DFT results

Task: estimate the r²SCAN result for Y3Mg3PdCu2 (P-62m, No. 189).
Answer: abs(CQ) for Cu 12.6 MHz and maximum copper nuclear quadrupole resonance (NQR) frequency 6.30 MHz

Q: What does r²SCAN give for Sc3Mg3PdGe2 (P-62m, No. 189)?
A: The abs(CQ) for Mg is 4.57 MHz, the maximum magnesium nuclear quadrupole resonance (NQR) frequency is 1.30 MHz, the zz component of the Pd electric-field-gradient tensor in its principal axis system is 6.33 ×10²¹ V/m², the EFG asymmetry parameter η at the Pd site is 0.00, the abs(CQ) for Pd is 101 MHz and the maximum palladium nuclear quadrupole resonance (NQR) frequency is 30.3 MHz.